Computed values

Calculations on vacant O site near the boundary between non-crystalline HfO2 and non-crystalline InGa3Zn2O8 (0.7 Å deep in a-InGa3Zn2O8, measured from interface 1) with TASK (remark: one site in one model; shallow levels aren't counted; a nearby site is lower; a lower state of another sort isn't counted; a lower structure may be missing) yield a stable charge with the Fermi level at the VBM of amorphous InGa3Zn2O8 of 2 e and a stable charge with the Fermi level at the CBM of amorphous InGa3Zn2O8 of 0.00 e.
Calculations on interstitial H near the interface of amorphous Al2O3 on amorphous InGa3Zn2O8 (0.9 Å into the amorphous InGa3Zn2O8 from interface 1, bonded to 1 O at charge +1, bonded to 1 Ga + 1 Zn at charge -1) with TASK (remark: one site in one model; shallow levels aren't counted; its depth differs with its charge) yield a stable charge with the Fermi level at the VBM of amorphous InGa3Zn2O8 of 1 e and a stable charge with the Fermi level at the CBM of amorphous InGa3Zn2O8 of -1 e.